Simulation summary

## amorphous mixed oxide of indium, gallium and zinc in the atomic proportions 1:4:1, O atom (bonded to 2 Ga and 1 Zn; 3.71 Å from the defect) at interstitial H (charge +1; as a hydroxyl; nearest metals Ga at 2.4 Å, Ga at 2.4 Å, Ga at 2.8 Å, Zn at 3.0 Å and Ga at 3.1 Å)
r²SCAN results
remark: not checked against measurements; a learned potential made the glass; without the cell's charged background, about 0.2 eV higher per unit of positive charge; with the core hole its sign may differ
initial-state contribution to the O 1s binding energy shift from the average over O atoms in the defect-free film: 0.38 eV
O 1s binding energy shift in the initial-state approximation, relative to the same atom without the defect: 0.03 eV

## indium gallium oxide (amorphous, 1 In per 2 Ga), O atom (bonded to 2 In and 1 Ga; 2.91 Å from the defect) at interstitial H (charge -1; as a hydroxyl; nearest metals Ga at 2.5 Å, Ga at 2.6 Å, In at 2.7 Å, In at 3.2 Å and Ga at 3.2 Å)
r²SCAN results
remark: not checked against measurements; a learned potential made the glass; metals trap two of the electrons, and in HSE06 such forms are almost never as stable as charge +1; without the cell's charged background, about 0.2 eV higher per unit of positive charge; with the core hole its sign may differ
initial-state contribution to the O 1s binding energy shift from the average over O atoms in the defect-free film: -0.40 eV
O 1s binding energy shift in the initial-state approximation, relative to the same atom without the defect: -0.07 eV

## indium zinc oxide (amorphous, 5 In per 1 Zn), O atom (bonded to 3 In; to 4 In without the defect; 2.67 Å from the defect) at interstitial H (charge -1; as H on metal; nearest metals In at 1.8 Å, In at 1.9 Å, In at 3.0 Å, In at 3.5 Å and Zn at 3.6 Å)
r²SCAN results
remark: not checked against measurements; a learned potential made the glass; usually not the lowest form at this charge; without the cell's charged background, about 0.2 eV higher per unit of positive charge; with the core hole its sign may differ
initial-state contribution to the O 1s binding energy shift from the average over O atoms in the defect-free film: -0.45 eV
O 1s binding energy shift in the initial-state approximation, relative to the same atom without the defect: -0.30 eV

## amorphous In-Ga oxide (In:Ga = 1:1), O atom (bonded to 1 In and 2 Ga; 2.71 Å from the defect) at an O vacancy holding one H (charge -1; as H on metal; the missing O was bonded to 1 In and 2 Ga; nearest metals Ga at 1.6 Å, Ga at 1.6 Å, In at 2.3 Å, In at 3.4 Å and Ga at 3.6 Å)
r²SCAN results
remark: not checked against measurements; a learned potential made the glass; metals trap two of the electrons, and in HSE06 such forms are almost never as stable as charge +1; without the cell's charged background, about 0.2 eV higher per unit of positive charge; with the core hole its sign may differ
initial-state contribution to the O 1s binding energy shift from the average over O atoms in the defect-free film: -0.01 eV
O 1s binding energy shift in the initial-state approximation, relative to the same atom without the defect: 0.04 eV

## amorphous mixed oxide of indium, gallium and zinc in the atomic proportions 2:3:1, O atom (bonded to 2 Ga and 1 Zn; 3.90 Å from the defect) at an O vacancy with one H 2.0 Å away (charge -1; as H on metal; the missing O was bonded to 1 In and 2 Ga; the metals nearest to the vacant site are In at 1.5 Å, Ga at 2.0 Å, Ga at 2.6 Å, Zn at 3.3 Å and Ga at 3.4 Å)
r²SCAN results
remark: not checked against measurements; a learned potential made the glass; it may ionize in a larger cell; metals trap two of the electrons, and in HSE06 such forms are almost never as stable as charge +1; without the cell's charged background, about 0.2 eV higher per unit of positive charge; with the core hole its sign may differ
initial-state contribution to the O 1s binding energy shift from the average over O atoms in the defect-free film: -0.14 eV
O 1s binding energy shift in the initial-state approximation, relative to the same atom without the defect: -0.01 eV

## amorphous mixed oxide of indium, gallium and zinc in the atomic proportions 2:1:1, O atom (bonded to 2 In, 1 Ga and 1 Zn; 2.87 Å from the defect) at an O vacancy holding one H (charge -1; as H on metal; the missing O was bonded to 3 In and 1 Zn; nearest metals In at 1.8 Å, In at 2.1 Å, Zn at 2.2 Å, In at 2.3 Å and Ga at 3.2 Å)
r²SCAN results
remark: not checked against measurements; a learned potential made the glass; it may ionize in a larger cell; metals trap two of the electrons, and in HSE06 such forms are almost never as stable as charge +1; without the cell's charged background, about 0.2 eV higher per unit of positive charge; with the core hole its sign may differ
initial-state contribution to the O 1s binding energy shift from the average over O atoms in the defect-free film: 0.34 eV
O 1s binding energy shift in the initial-state approximation, relative to the same atom without the defect: -0.05 eV

## amorphous In-Zn oxide (In:Zn = 2:1), O atom (bonded to 4 In; 3.63 Å from the defect) at an O vacancy with one H 3.8 Å away (charge -1; as H on metal; the missing O was bonded to 3 In and 1 Zn; the metals nearest to the vacant site are Zn at 1.8 Å, In at 1.8 Å, In at 2.2 Å, Zn at 2.9 Å and In at 3.2 Å)
r²SCAN results
remark: not checked against measurements; a learned potential made the glass; it may ionize in a larger cell; metals trap two of the electrons, and in HSE06 such forms are almost never as stable as charge +1; without the cell's charged background, about 0.2 eV higher per unit of positive charge; with the core hole its sign may differ
initial-state contribution to the O 1s binding energy shift from the average over O atoms in the defect-free film: 0.12 eV
O 1s binding energy shift in the initial-state approximation, relative to the same atom without the defect: -0.12 eV

## gallium zinc oxide (amorphous, 2 Ga per 1 Zn), O atom (bonded to 2 Ga and 1 Zn; 3.38 Å from the defect) at interstitial H (charge -1; as a hydroxyl; nearest metals Ga at 2.4 Å, Zn at 2.7 Å, Ga at 2.8 Å, Ga at 3.0 Å and Ga at 3.0 Å)
r²SCAN results
remark: not checked against measurements; a learned potential made the glass; metals trap two of the electrons; without the cell's charged background, about 0.2 eV higher per unit of positive charge; with the core hole its sign may differ
initial-state contribution to the O 1s binding energy shift from the average over O atoms in the defect-free film: 0.06 eV
O 1s binding energy shift in the initial-state approximation, relative to the same atom without the defect: -0.18 eV

## amorphous In2O3 (a-In2O3), O atom (neighbours In at 2.05 Å (which has 4 O), In at 2.14 Å (4 O), In at 2.24 Å (6 O), In at 2.51 Å (6 O); 1.92 Å from the defect) at an O vacancy with one H 3.8 Å away (charge -1; as H on metal; the missing O was bonded to 3 In; the metals nearest to the vacant site are In at 1.8 Å, In at 1.9 Å, In at 2.2 Å, In at 3.5 Å and In at 3.5 Å)
r²SCAN results
remark: not checked against measurements; a learned potential made the glass; it may ionize in a larger cell; metals trap two of the electrons, and in HSE06 such forms are almost never as stable as charge +1; without the cell's charged background, about 0.2 eV higher per unit of positive charge; with the core hole its sign may differ
initial-state contribution to the O 1s binding energy shift from the average over O atoms in the defect-free film: -0.03 eV
O 1s binding energy shift in the initial-state approximation, relative to the same atom without the defect: 0.47 eV

## amorphous InGaZnO4, O atom (of a hydroxyl; neighbours Ga at 1.88 Å (which has 4 O), In at 2.23 Å (6 O); H at 0.992 Å; 0.99 Å from the defect) at interstitial H (charge +1; as a hydroxyl; nearest metals Ga at 2.5 Å, Ga at 2.5 Å, In at 2.8 Å, In at 2.8 Å and Ga at 3.2 Å)
r²SCAN results
remark: not checked against measurements; a learned potential made the glass; includes a lasting rearrangement of the glass; without the cell's charged background, about 0.2 eV higher per unit of positive charge; with the core hole its sign may differ
initial-state contribution to the O 1s binding energy shift from the average over O atoms in the defect-free film: 0.02 eV
O 1s binding energy shift in the initial-state approximation, relative to the same atom without the defect: 0.59 eV

## amorphous Ga-Zn oxide (Ga:Zn = 1:1), O atom (bonded to 2 Ga and 2 Zn; 2.36 Å from the defect) at an O vacancy (charge +2; the missing O was bonded to 1 Ga and 2 Zn; nearest metals Zn at 1.9 Å, Ga at 2.4 Å, Zn at 2.4 Å, Ga at 2.7 Å and Zn at 2.8 Å)
r²SCAN results
remark: not checked against measurements; a learned potential made the glass; without the cell's charged background, about 0.2 eV higher per unit of positive charge; with the core hole its sign may differ
initial-state contribution to the O 1s binding energy shift from the average over O atoms in the defect-free film: 0.52 eV
O 1s binding energy shift in the initial-state approximation, relative to the same atom without the defect: 0.45 eV

## amorphous Ga2O3, O atom (bonded to 3 Ga; 3.88 Å from the defect) at an O vacancy (charge +2; the missing O was bonded to 3 Ga; nearest metals Ga at 2.4 Å, Ga at 2.7 Å, Ga at 2.8 Å, Ga at 3.0 Å and Ga at 3.0 Å)
r²SCAN results
remark: not checked against measurements; a learned potential made the glass; without the cell's charged background, about 0.2 eV higher per unit of positive charge; with the core hole its sign may differ
initial-state contribution to the O 1s binding energy shift from the average over O atoms in the defect-free film: 0.36 eV
O 1s binding energy shift in the initial-state approximation, relative to the same atom without the defect: 0.17 eV

## amorphous In-Ga-Zn oxide (In:Ga:Zn = 3:1:1), O atom (bonded to 3 In and 1 Zn; 3.37 Å from the defect) at interstitial H (charge +1; as a hydroxyl; nearest metals In at 2.5 Å, Ga at 2.6 Å, In at 2.7 Å, In at 2.7 Å and In at 2.7 Å)
r²SCAN results
remark: not checked against measurements; a learned potential made the glass; without the cell's charged background, about 0.2 eV higher per unit of positive charge; with the core hole its sign may differ
initial-state contribution to the O 1s binding energy shift from the average over O atoms in the defect-free film: 0.15 eV
O 1s binding energy shift in the initial-state approximation, relative to the same atom without the defect: 0.26 eV

## amorphous mixed oxide of indium, gallium and zinc in the atomic proportions 3:2:1, O atom (bonded to 2 In and 1 Ga; 2.74 Å from the defect) at an O vacancy holding one H (charge -1; as H on metal; the missing O was bonded to 1 In, 1 Ga and 2 Zn; nearest metals Ga at 1.8 Å, Zn at 1.8 Å, In at 2.4 Å, Zn at 2.4 Å and Ga at 2.6 Å)
r²SCAN results
remark: not checked against measurements; a learned potential made the glass; it may ionize in a larger cell; metals trap two of the electrons, and in HSE06 such forms are almost never as stable as charge +1; without the cell's charged background, about 0.2 eV higher per unit of positive charge; with the core hole its sign may differ
initial-state contribution to the O 1s binding energy shift from the average over O atoms in the defect-free film: -0.23 eV
O 1s binding energy shift in the initial-state approximation, relative to the same atom without the defect: 0.24 eV

## amorphous mixed oxide of indium, gallium and zinc in the atomic proportions 5:1:6, O atom (bonded to 2 In and 2 Zn; 2.96 Å from the defect) at an O vacancy holding two H (charge +2; as one H on metal and a hydroxyl; the missing O was bonded to 1 In and 2 Zn; nearest metals Zn at 1.9 Å, Zn at 2.0 Å, In at 2.2 Å, Zn at 2.7 Å and Zn at 3.1 Å)
r²SCAN results
remark: not checked against measurements; a learned potential made the glass; without the cell's charged background, about 0.2 eV higher per unit of positive charge; with the core hole its sign may differ
initial-state contribution to the O 1s binding energy shift from the average over O atoms in the defect-free film: 0.04 eV
O 1s binding energy shift in the initial-state approximation, relative to the same atom without the defect: 0.00 eV

## gallium zinc oxide (amorphous, 1 Ga per 5 Zn), O atom (bonded to 4 Zn; 3.25 Å from the defect) at an O vacancy holding one H (charge -1; as H on metal; the missing O was bonded to 4 Zn; nearest metals Zn at 1.6 Å, Zn at 1.8 Å, Zn at 2.1 Å, Zn at 2.3 Å and Zn at 3.1 Å)
r²SCAN results
remark: not checked against measurements; a learned potential made the glass; it may ionize in a larger cell; metals trap two of the electrons, and in HSE06 such forms are almost never as stable as charge +1; without the cell's charged background, about 0.2 eV higher per unit of positive charge; with the core hole its sign may differ
initial-state contribution to the O 1s binding energy shift from the average over O atoms in the defect-free film: 0.05 eV
O 1s binding energy shift in the initial-state approximation, relative to the same atom without the defect: 0.04 eV

## indium zinc oxide (amorphous, 1 In per 3 Zn), O atom (neighbours Zn at 1.94 Å (which has 4 O), Zn at 2.00 Å (3 O), Zn at 2.00 Å (4 O), Zn at 2.13 Å (4 O); 2.59 Å from the defect) at an O vacancy (charge 0; the missing O was bonded to 4 Zn; nearest metals Zn at 1.6 Å, Zn at 1.8 Å, Zn at 1.9 Å, Zn at 2.1 Å and Zn at 3.5 Å)
r²SCAN results
remark: not checked against measurements; a learned potential made the glass; with the core hole its sign may differ
initial-state contribution to the O 1s binding energy shift from the average over O atoms in the defect-free film: 0.39 eV
O 1s binding energy shift in the initial-state approximation, relative to the same atom without the defect: 0.64 eV

## indium gallium oxide (amorphous, 3 In per 1 Ga), O atom (bonded to 1 In and 2 Ga; 2.49 Å from the defect) at an O vacancy (charge +2; the missing O was bonded to 2 In and 2 Ga; nearest metals Ga at 2.3 Å, In at 2.3 Å, Ga at 2.4 Å, In at 2.6 Å and Ga at 3.4 Å)
r²SCAN results
remark: not checked against measurements; a learned potential made the glass; includes a lasting rearrangement of the glass; without the cell's charged background, about 0.2 eV higher per unit of positive charge; with the core hole its sign may differ
initial-state contribution to the O 1s binding energy shift from the average over O atoms in the defect-free film: 0.62 eV
O 1s binding energy shift in the initial-state approximation, relative to the same atom without the defect: 0.47 eV

## amorphous In-Ga oxide (In:Ga = 1:5), O atom (bonded to 1 In and 2 Ga; 3.03 Å from the defect) at an O vacancy (charge 0; the missing O was bonded to 1 In and 2 Ga; nearest metals Ga at 1.5 Å, Ga at 1.7 Å, In at 2.2 Å, Ga at 3.5 Å and Ga at 3.6 Å)
r²SCAN results
remark: not checked against measurements; a learned potential made the glass; with the core hole its sign may differ
initial-state contribution to the O 1s binding energy shift from the average over O atoms in the defect-free film: -0.15 eV
O 1s binding energy shift in the initial-state approximation, relative to the same atom without the defect: 0.19 eV

## gallium zinc oxide (amorphous, 5 Ga per 1 Zn), O atom (bonded to 2 Ga and 1 Zn; 2.95 Å from the defect) at an O vacancy holding two H (charge 0; as two H on metals; the missing O was bonded to 3 Ga; nearest metals Ga at 1.8 Å, Ga at 2.1 Å, Ga at 2.2 Å, Ga at 3.1 Å and Zn at 3.4 Å)
r²SCAN results
remark: not checked against measurements; a learned potential made the glass; with the core hole its sign may differ
initial-state contribution to the O 1s binding energy shift from the average over O atoms in the defect-free film: -0.17 eV
O 1s binding energy shift in the initial-state approximation, relative to the same atom without the defect: -0.22 eV

## amorphous In-Zn oxide (In:Zn = 1:5), O atom (bonded to 1 In and 3 Zn; 2.59 Å from the defect) at interstitial H (charge -1; as H on metal; nearest metals In at 1.8 Å, Zn at 1.8 Å, Zn at 2.8 Å, Zn at 2.9 Å and Zn at 3.0 Å)
r²SCAN results
remark: not checked against measurements; a learned potential made the glass; usually not the lowest form at this charge; without the cell's charged background, about 0.2 eV higher per unit of positive charge; with the core hole its sign may differ
initial-state contribution to the O 1s binding energy shift from the average over O atoms in the defect-free film: -0.34 eV
O 1s binding energy shift in the initial-state approximation, relative to the same atom without the defect: -0.15 eV

## amorphous In-Ga-Zn oxide (In:Ga:Zn = 1:3:6), O atom (bonded to 1 In, 1 Ga and 1 Zn; 3.85 Å from the defect) at interstitial H (charge -1; as a hydroxyl; nearest metals Zn at 2.4 Å, Ga at 2.4 Å, Ga at 2.6 Å, Ga at 2.8 Å and Zn at 3.1 Å)
r²SCAN results
remark: not checked against measurements; a learned potential made the glass; metals trap two of the electrons, and in HSE06 such forms are almost never as stable as charge +1; without the cell's charged background, about 0.2 eV higher per unit of positive charge; with the core hole its sign may differ
initial-state contribution to the O 1s binding energy shift from the average over O atoms in the defect-free film: -0.48 eV
O 1s binding energy shift in the initial-state approximation, relative to the same atom without the defect: 0.02 eV